r2SCAN gives the (110) surface of intermetallic Mg₈Au₃Sn₂ in Cmmm (7.6 Å thin film) an average DOS within approximately ±0.2 eV of the Fermi level of 0.463 states/eV per atom.
r2SCAN predicts that the (101) surface of intermetallic Y₅Sc₄Rh₄ in I4/m (11.8 Å thin film) has an average DOS within approximately ±0.2 eV of the Fermi level of 0.816 states/eV per atom.
HSE06+D3(BJ) gives TaPt₂S₃Se₃ in Cm an average DOS within approximately ±0.2 eV of the Fermi level of 0.374 states/eV per atom.
BEEF-vdW gives Hf₃CuC (hafnium copper carbide) in Cmcm an average DOS within approximately ±0.2 eV of the Fermi level of 0.465 states/eV per atom.
r2SCAN predicts that the (110) surface of Ti₄CrN₅ (titanium chromium nitride) in I4/mmm (8.4 Å thin film) (remark: not the ground state) has an average DOS within approximately ±0.2 eV of the Fermi level of 0.341 states/eV per atom, a spin polarization around the Fermi energy of -19.23 % and a largest local magnetic moment (spin contribution) of 3.043 Bohr magnetons.
HSE06 predicts that the (010) surface of intermetallic CoGa₂Al₆ in Immm (11.9 Å thin film) has an average DOS within approximately ±0.2 eV of the Fermi level of 0.314 states/eV per atom.
r2SCAN predicts that the (101̄0) surface of intermetallic TaCo in P6₃/mmc (4.3 Å thin film) has an average DOS within approximately ±0.2 eV of the Fermi level of 0.946 states/eV per atom, a spin polarization around the Fermi energy of -42.42 % and a largest local magnetic moment (spin contribution) of 1.691 Bohr magnetons.
r2SCAN predicts that the (101) surface of Rh2Co3 in I4/mmm (10.3 Å film) has an average DOS within approximately ±0.2 eV of the Fermi level of 1.092 states/eV per atom, a spin polarization around the Fermi energy of -42.95 % and a largest local magnetic moment (spin contribution) of 2.093 Bohr magnetons.
rMS-RPBEl gives intermetallic Zr₃NbCu₂ in P4/mmm an average DOS within approximately ±0.2 eV of the Fermi level of 1.211 states/eV per atom.
r2SCAN predicts that a (010) slab of intermetallic CrPt₅ (≈12-Å-thick layer) has an average DOS within approximately ±0.2 eV of the Fermi level of 1.173 states/eV per atom, a spin polarization around the Fermi energy of 40.28 % and a largest local magnetic moment (spin contribution) of 3.037 Bohr magnetons.
HSE12+SOC gives a (110) slab of intermetallic ZrRhCuIn (roughly 9 Å in thickness, outermost Cu sites occupied by Co) an average DOS within approximately ±0.2 eV of the Fermi level of 0.350 states/eV per atom.
r2SCAN gives intermetallic MoZn₃ in Pm3̄m an average DOS within approximately ±0.2 eV of the Fermi level of 0.217 states/eV per atom and a mean Fermi speed of 5.174 10⁵ m/s.
HSE06 predicts that the (110) surface of Y₄NbN₅ (yttrium niobium nitride) in I4 (5.3 Å thin film) has an average DOS within approximately ±0.2 eV of the Fermi level of 0.280 states/eV per atom.
vdW-DF3-opt2 gives intermetallic Hf₆ZrTi₂ in P6/mmm an average DOS within approximately ±0.2 eV of the Fermi level of 0.952 states/eV per atom.
r2SCAN+rVV10 predicts that TiSnSe₂Te₂ in P2/m has an average DOS within approximately ±0.2 eV of the Fermi level of 0.323 states/eV per atom.
PBEsol gives the (110) surface of intermetallic Zr₄Zn₃Al in P4/mmm (4.3 Å thin film) an average DOS within approximately ±0.2 eV of the Fermi level of 1.730 states/eV per atom.
LDA predicts that the (111) surface of Cs2OsCl6 in Fm-3m (11.7 Å film) has an average DOS within approximately ±0.2 eV of the Fermi level of 0.771 states/eV per atom, a spin polarization around the Fermi energy of -99.85 % and a largest local magnetic moment (spin contribution) of 1.291 Bohr magnetons.
optPBE-vdW gives the (110) surface of VMnCoSi (vanadium manganese cobalt silicide) in F4̄3m (4.0 Å thin film) (remark: doubtful) an average DOS within approximately ±0.2 eV of the Fermi level of 0.884 states/eV per atom, a spin polarization around the Fermi energy of -26.81 % and a largest local magnetic moment (spin contribution) of 1.070 Bohr magnetons.
r2SCAN+D4 predicts that Ga7Al3 in C2/m has an average DOS within approximately ±0.2 eV of the Fermi level of 0.341 states/eV per atom.
rMS-RPBEl predicts that a (101) slab of intermetallic IrAuSn₄ (thickness ≈ 11 Å, indexed as {111} in the underlying cubic cell) has an average DOS within approximately ±0.2 eV of the Fermi level of 0.399 states/eV per atom.
r2SCAN predicts that the (110) surface of intermetallic FeCoZn in I4mm (10.1 Å thin film) has an average DOS within approximately ±0.2 eV of the Fermi level of 0.420 states/eV per atom, a spin polarization around the Fermi energy of -27.06 % and a largest local magnetic moment (spin contribution) of 3.022 Bohr magnetons.
HSE06 predicts that the (101̄0) surface of intermetallic CaMgCu in P6̄2m (13.0 Å thin film) (remark: doubtful) has an average DOS within approximately ±0.2 eV of the Fermi level of 0.537 states/eV per atom.
mBEEF gives the (101̄0) surface of intermetallic CaPt₂In in P6₃/mmc (11.8 Å thin film) an average DOS within approximately ±0.2 eV of the Fermi level of 0.378 states/eV per atom.
HSE06 predicts that intermetallic AuCu₃In in Imma has an average DOS within approximately ±0.2 eV of the Fermi level of 0.237 states/eV per atom.
r2SCAN gives the (110) surface of SrHfPd2 in P4/mmm (7.2 Å film) an average DOS within approximately ±0.2 eV of the Fermi level of 0.567 states/eV per atom.
AM05 predicts that the (101̄0) surface of intermetallic Sr₂CaAg₆ in P6/mmm (21.2 Å thin film) has an average DOS within approximately ±0.2 eV of the Fermi level of 0.344 states/eV per atom.
r2SCAN+SOC predicts that the (110) surface of intermetallic Ca₂PdAu in Fm3̄m (10.0 Å thin film) has an average DOS within approximately ±0.2 eV of the Fermi level of 0.436 states/eV per atom.
r2SCAN gives the (110) surface of intermetallic Nb₄Ru₅Zn in P4/mmm (8.9 Å thin film) (remark: doubtful) an average DOS within approximately ±0.2 eV of the Fermi level of 0.582 states/eV per atom.
r2SCAN+SOC predicts that the (10-10) surface of HfCu2Al in P63/mmc (10.8 Å film) has an average DOS within approximately ±0.2 eV of the Fermi level of 0.456 states/eV per atom.
HSE12 predicts that the (010) surface of intermetallic Mg₃LaY₂Ir₃ in Amm2 (6.3 Å thin film) has an average DOS within approximately ±0.2 eV of the Fermi level of 0.372 states/eV per atom.
r2SCAN predicts that the (100) surface of intermetallic CaMg₅Cu₂ in Immm (10.2 Å thin film) (remark: doubtful) has an average DOS within approximately ±0.2 eV of the Fermi level of 0.603 states/eV per atom.
PBEsol gives the (100) surface of ordered Zr₀.₇₅Ti₀.₂₅N in I4/mmm (6.7 Å thin film) (remark: doubtful) an average DOS within approximately ±0.2 eV of the Fermi level of 0.398 states/eV per atom.